Calculated properties

monoclinic Pd₅S₂ (100) (C2/c)
functional: RPBE
DFT-RPBE adsorption energy E_ads of H: -0.09 eV

triclinic AlBi₆Y₁₇O₃₆ (P1)
functional: r2SCANh
enthalpy of formation: -3.10 eV per atom

tetragonal WMgSrBaO₆ (P4/nmm)
functional: HSE06 hybrid DFT
computed min. direct gap: 4.40 eV
bandgap calculated with spin–orbit coupling (SOC): 4.39 eV
calculated density: 6.85 g cm⁻³
formation energy with respect to competing phases: 5 meV per atom

monoclinic OsSbSe (P2₁/c)
functional: a search for surface states (r2SCAN)
remark: may differ on a face or cut of like energy
computed intrusion of empty surface bands into the bulk gap: 0.60 eV
computed energy by which filled surface states extend into the bandgap: 0.30 eV
computed total in-gap energy width of surface states: 0.90 eV